Calculations on Na in an interstitial position complexed with a Hf dopant on a Si site in α-quartz SiO<sub>2</sub> (charge 0, spin 1/2, about C1 symmetry, nucleus: Na with 6 O at 2.12 to 2.47 Å, part of the defect, 3.2 Å from the atom with the most spin) with PBEsol on HSE06 geometries (remark: this charge is never the stable one) yield a ²³Na nuclear quadrupole coupling constant of -5.08 MHz and a N↑ − N↓ in the atom's Voronoi cell of 0.010 electrons.